Simulation summary

| crystal | space group | case | theory | remark | result |
|---|---|---|---|---|---|
| reaction SiHI₂(a) → SiI₂(a) + H(a) on δ-Ni₂Si(100), Ni termination, b < a < c axis convention | - | - | RPBE//rev-vdW-DF2 | not checked against measurements; a bond is so stretched that an adsorbate may be little more than its pieces | ΔEr (each adsorbed species calculated separately) 0.16 eV |
| free pair of neutral vanadium and rhenium atoms | - | lowest electronic state found, head-on collision, by centre-of-mass energy | scalar-relativistic MP2 | not checked against measurements; lacks spin-orbit coupling, which matters here; far from CCSD(T), as second order isn't enough | minimum internuclear distance at a collision energy of 1 eV 1.408 Å; minimum internuclear distance at a collision energy of 3 eV 1.387 Å; minimum internuclear distance at a collision energy of 10 eV 1.327 Å; minimum internuclear distance at a collision energy of 30 eV 1.215 Å |
| amorphous In-Ga-Zn oxide (In:Ga:Zn = 1:3:2) | - | Ga atom (with a share of the trapped electrons; neighbours O at 1.92, 1.93 and 2.01 Å; nearest metal Zn at 2.44 Å; 1.61 Å from the defect) at an O vacancy (charge 0; the missing O was bonded to 1 Ga and 3 Zn; nearest metals Zn at 1.4 Å, Ga at 1.6 Å, Zn at 2.0 Å, Zn at 2.0 Å and Ga at 3.1 Å) | r²SCAN | such values missed their lab check; a learned potential made the glass; the sign means little, as η is near 1 | ⁷¹Ga QCC (C_Q) -13.9 MHz; EFG asymmetry parameter η 0.93 |
| tetragonal rutile tin dioxide | - | interstitial Pt | DD-RSH-CAM | - | nearest-neighbour distance dNN of Pt (neighbour: O), charge +4 1.95 Å; nearest-neighbour distance dNN of Pt (neighbour: O), charge +3 1.96 Å; nearest-neighbour distance dNN of Pt (neighbour: O), charge +2 1.96 Å |
| delta-Pd₂Al₃ | P-3m1 | r2SCAN structure | LAK + Boltzmann transport with a constant mean free path | the same calculation in r2SCAN missed its lab check | ordinary low-field Hall coefficient RH for B ∥ a at 295 K (negative for electrons) 2.12 ×10⁻¹⁰ m³/C; weak-field ordinary Hall constant at 295 K for a c-axis field (positive if hole-like) 3.47 ×10⁻¹⁰ m³/C; direction-averaged initial slope dρ_H/dB of the ordinary Hall resistivity at 295 K (negative if electron-like) 2.57 ×10⁻¹⁰ m³/C |
| c-indium oxide | - | In-site Ru, charge +2, spin 3/2, on the In site with 6 O at a mean 2.18 Å, about S6 symmetry, nucleus: In with 6 O at 2.10 to 2.33 Å, 3.36 Å from the atom with the most spin, mean of 6 alike | HSE | the isotropic part lacks core polarization | ¹¹⁵In isotropic hyperfine constant 28.1 MHz; anisotropic ¹¹⁵In hyperfine interaction constant b (A∥ = a + 2b) 2.61 MHz |
| adsorbate-free AlN(11-20) | - | reaction In (adatom) + Al (top layer) → In (top layer) + Al (adatom) (an adatom's exchange into the top layer), 1.07 nm² cell | RPBE//r2SCAN+rVV10 | not checked against measurements | barrier height with respect to an intermediate 3.27 eV; barrier for the back reaction out of an intermediate 0.25 eV |
| near-interfacial H_i defect in an a-Al₂O₃/a-In₃GaZn₂O₈ stack | - | 2.8 Å into the amorphous In3GaZn2O8 from interface 1, bonded to 1 O at charge +1, bonded to 1 In + 1 Zn at charge -1 | HSE | one site in one model; this method missed its lab check | isotropic H-1 hyperfine coupling constant of the atom with the largest spin density, charge state 0 1098.6 MHz |